Computed values

Re (space group P63/mmc), La migration by the vacancy mechanism, on Re's site, paired with a vacancy of Re
functional: optB86b-vdW on r2SCAN geometries
remark: the same calculation in r2SCAN missed its lab check on differences between solutes; may not be converged with the cell's size
activation energy of diffusion with equilibrium vacancies: 4.01 eV
diffusion activation energy at constant vacancy concentration: 0.67 eV

hexagonal NbSi₂ (space group P6₂22), niobium vacancy hopping, self-diffusion, chemical potentials bounded by the elemental phases or spontaneous vacancy formation, competing compounds not considered
functional: PBEsol on r2SCAN geometries
remark: the same calculation in r2SCAN missed its lab check; an upper bound; diffusion in real samples may be far faster
Nb-rich activation energy for diffusion via equilibrium vacancies: 8.62 eV
Si-rich activation energy for diffusion via equilibrium vacancies: 6.64 eV

hexagonal NNb (space group P6̄m2), vacancy-mediated migration of silver, N sublattice, paired with V_N, rich limits at the elemental references or the onset of spontaneous vacancy formation, other compounds not considered
functional: PBEsol on r2SCAN geometries
remark: the same calculation in r2SCAN missed its lab check; an upper bound; diffusion in real samples may be far faster
Nb-rich activation energy for diffusion via equilibrium vacancies: 3.99 eV
N-rich activation energy for diffusion via equilibrium vacancies: 6.65 eV

orthorhombic Si₂Zr (space group Cmcm), vacancy-mediated migration of copper, substitutional on the Zr site, bound to V_Zr, lattice parameters c < a < b, chemical-potential bounds set by elemental phases or spontaneous vacancies, no competing compounds
functional: optB86b-vdW on r2SCAN geometries
remark: the same calculation in r2SCAN missed its lab check; diffusion in real samples may be far faster
Zr-rich activation energy for diffusion via equilibrium vacancies: 6.68 eV
Si-rich activation energy for diffusion via equilibrium vacancies: 4.67 eV

cubic NiSi₂ (space group Fm3̄m), vacancy-mediated migration of zinc, Si sublattice, paired with V_Si, rich limits at the elemental references or the onset of spontaneous vacancy formation, other compounds not considered
functional: optB86b-vdW on r2SCAN geometries
remark: the same calculation in r2SCAN missed its lab check; an upper bound; diffusion in real samples may be far faster
Ni-rich activation energy for diffusion via equilibrium vacancies: 1.46 eV
Si-rich activation energy for diffusion via equilibrium vacancies: 1.95 eV

ScAl (space group Pm-3m), V migration by the vacancy mechanism, on Sc's site, paired with a vacancy of Sc, rich limits set by the pure elements or spontaneous vacancies, ignoring other compounds
functional: RPBE on r2SCAN geometries
remark: the same calculation in r2SCAN missed its lab check; the whole cell distorts, so it may depend on the cell's size; an upper bound; diffusion in real samples may be far faster
Sc-rich activation energy for diffusion via equilibrium vacancies: 2.20 eV
Al-rich activation energy for diffusion via equilibrium vacancies: 1.34 eV

orthorhombic Si₂Ti (space group Cmcm), vacancy-mediated migration of beryllium, on the Si site, paired with a V_Si, axes a < c < b, rich limits from the pure elements or spontaneous vacancy formation, competing phases ignored
functional: optB86b-vdW on r2SCAN geometries
remark: the same calculation in r2SCAN missed its lab check; diffusion in real samples may be far faster
Ti-rich activation energy for diffusion via equilibrium vacancies: 1.18 eV
Si-rich activation energy for diffusion via equilibrium vacancies: 2.03 eV

hexagonal Os (space group P6₃/mmc), vacancy-mediated migration of sodium, substitutional on the Os site, paired with V_Os
functional: r2SCAN
remark: this method missed its lab check on differences between solutes
activation energy of diffusion with equilibrium vacancies: 5.83 eV
diffusion activation energy at constant vacancy concentration: 2.55 eV